The band of the O-H stretch of hydrogen-bonded OH bonded to Si (the 3rd highest in wavenumber of 4 such; one mode per cell) at the reacting site before the step Si-O-H* + HfCl4 → Si-O-HfCl3* + HCl (earlier: SiCl4 binds at O-H and loses Cl as HCl, then H2O replaces the grafted group's Cl with OH, releasing HCl (three times)) on α-cristobalite SiO₂(101) slab bearing 4.9 single silanols (≡Si-OH) per square nanometer of surface (1.6 nm² surface cell) was studied in DFT-PBEsol (remark: such values missed their lab check in r2SCAN+rVV10), where its harmonic wavenumber equals 3172 cm-1.